Computed values

According to r2SCAN+rVV10, K3LiHf2Te6 [C2/m] has a ⟨V_Bader⟩(K) of 22.0 Å3, a ⟨V_Bader⟩(Li) of 4.3 Å3, a ⟨V_Bader⟩(Hf) of 15.2 Å3 and a ⟨V_Bader⟩(Te) of 47.0 Å3.
According to r2SCAN+rVV10, TlIn2Br2Cl [I4/mmm] has a ⟨V_Bader⟩(Tl) of 33.2 Å3, a ⟨V_Bader⟩(In) of 30.8 Å3, a ⟨V_Bader⟩(Br) of 38.2 Å3 and a ⟨V_Bader⟩(Cl) of 33.5 Å3.
At the r2SCAN+rVV10 level, RbTcHCl6 [P1] shows a ⟨V_Bader⟩(Rb) of 28.1 Å3, a ⟨V_Bader⟩(Tc) of 12.4 Å3, a ⟨V_Bader⟩(H) of 2.5 Å3 and a ⟨V_Bader⟩(Cl) of 28.6 Å3.
At the r2SCAN level, LaPdPt4 [F-43m] shows a ⟨V_Bader⟩(La) of 18.3 Å3, a ⟨V_Bader⟩(Pd) of 18.3 Å3 and a ⟨V_Bader⟩(Pt) of 18.2 Å3.
At the r2SCAN+rVV10 level, C7H4N2O2Se [P21] shows a ⟨V_Bader⟩(C) of 10.6 Å3, a ⟨V_Bader⟩(H) of 6.0 Å3, a ⟨V_Bader⟩(O) of 16.3 Å3, a ⟨V_Bader⟩(N) of 14.9 Å3 and a ⟨V_Bader⟩(Se) of 24.4 Å3.
According to r2SCAN, Ba3Al2HfO8 [P-3m1] has a ⟨V_Bader⟩(Ba) of 23.4 Å3, a ⟨V_Bader⟩(Al) of 3.5 Å3, a ⟨V_Bader⟩(Hf) of 9.8 Å3 and a ⟨V_Bader⟩(O) of 15.6 Å3.
According to r2SCAN+rVV10, YbSe4Cl6 [P-1] has a ⟨V_Bader⟩(Yb) of 14.3 Å3, a ⟨V_Bader⟩(Se) of 25.5 Å3 and a ⟨V_Bader⟩(Cl) of 30.3 Å3.
According to r2SCAN+rVV10, Mg3MnTe4 [Pmn21] has a ⟨V_Bader⟩(Mg) of 7.6 Å3, a ⟨V_Bader⟩(Mn) of 17.3 Å3 and a ⟨V_Bader⟩(Te) of 55.7 Å3.
According to r2SCAN, BaAu2InGe [P4/nmm] has a ⟨V_Bader⟩(Ba) of 25.9 Å3, a ⟨V_Bader⟩(Au) of 26.7 Å3, a ⟨V_Bader⟩(In) of 22.7 Å3 and a ⟨V_Bader⟩(Ge) of 19.4 Å3.
According to r2SCAN, MgHfIrPt [F-43m] has a ⟨V_Bader⟩(Mg) of 5.1 Å3, a ⟨V_Bader⟩(Hf) of 12.2 Å3, a ⟨V_Bader⟩(Ir) of 24.8 Å3 and a ⟨V_Bader⟩(Pt) of 24.0 Å3.
At the r2SCAN level, rock-salt HoSe [Fm-3m] shows a ⟨V_Bader⟩(Ho) of 16.7 Å3 and a ⟨V_Bader⟩(Se) of 29.6 Å3.
At the r2SCAN level, Na3GaB4O9 [P21/m] shows a ⟨V_Bader⟩(Na) of 8.5 Å3, a ⟨V_Bader⟩(Ga) of 8.6 Å3, a ⟨V_Bader⟩(B) of 1.4 Å3 and a ⟨V_Bader⟩(O) of 15.6 Å3.
At the r2SCAN level, Sc2MgCrC [P4/mmm] shows a ⟨V_Bader⟩(Sc) of 13.2 Å3, a ⟨V_Bader⟩(Mg) of 13.5 Å3, a ⟨V_Bader⟩(Cr) of 24.9 Å3 and a ⟨V_Bader⟩(C) of 16.3 Å3.
At the r2SCAN level, La2Cu4GaAl3 [P-4m2] shows a ⟨V_Bader⟩(La) of 22.1 Å3, a ⟨V_Bader⟩(Cu) of 21.4 Å3, a ⟨V_Bader⟩(Ga) of 18.6 Å3 and a ⟨V_Bader⟩(Al) of 12.7 Å3.
According to r2SCAN, ordered Sr0.5Ca0.5Cu5 [Pmmm] has a ⟨V_Bader⟩(Sr) of 17.4 Å3, a ⟨V_Bader⟩(Ca) of 13.2 Å3 and a ⟨V_Bader⟩(Cu) of 15.2 Å3.
At the r2SCAN+rVV10 level, La3BiTe2 [Cmmm] shows a ⟨V_Bader⟩(La) of 25.0 Å3, a ⟨V_Bader⟩(Bi) of 46.0 Å3 and a ⟨V_Bader⟩(Te) of 43.4 Å3.